Computed values

Compound, Case, Functional, Remark, Result
amorphous 1:4:1 indium-gallium-zinc oxide, "O atom (bonded to 1 In and 2 Ga; 2.76 Å from the defect) at an O vacancy holding two H (charge +2; as one H on metal and a hydroxyl; the missing O was bonded to 1 In and 2 Ga; nearest metals Ga at 1.6 Å, Ga at 2.0 Å, In at 2.6 Å, Ga at 3.2 Å and Ga at 3.3 Å)", r²SCAN, such values missed their lab check; a learned potential made the glass, C_Q(¹⁷O) 5.28 MHz; EFG tensor asymmetry 0.24
amorphous InGaZnO4, "O atom (bonded to 1 In and 2 Ga; 3.43 Å from the defect) at an O vacancy (charge +2; the missing O was bonded to 1 In and 2 Ga; nearest metals Ga at 1.9 Å, Ga at 2.2 Å, In at 2.3 Å, Zn at 2.8 Å and Zn at 2.9 Å)", HSE06 on r2SCAN geometries, such values missed their lab check; a learned potential made the glass, C_Q(¹⁷O) 5.58 MHz
amorphous In-Ga-Zn oxide (In:Ga:Zn = 5:1:3), "O atom (bonded to 2 In and 2 Zn; 3.88 Å from the defect) at interstitial H (charge -1; as a hydroxyl; nearest metals Zn at 2.4 Å, Zn at 2.4 Å, In at 2.7 Å, In at 2.7 Å and Ga at 2.7 Å)", LAK on r2SCAN geometries, "such values missed their lab check; a learned potential made the glass; it may ionize in a larger cell; metals trap two of the electrons, and in HSE06 such forms are almost never as stable as charge +1", C_Q(¹⁷O) -2.13 MHz
amorphous 4:1:1 indium-gallium-zinc oxide, "O atom (bonded to 3 In; 2.20 Å from the defect) at an O vacancy holding one H (charge +1; as H on metal; the missing O was bonded to 4 In; nearest metals In at 2.0 Å, In at 2.1 Å, In at 2.2 Å, In at 2.8 Å and In at 3.7 Å)", HSE06 on r2SCAN geometries, such values missed their lab check; a learned potential made the glass, C_Q(¹⁷O) 5.60 MHz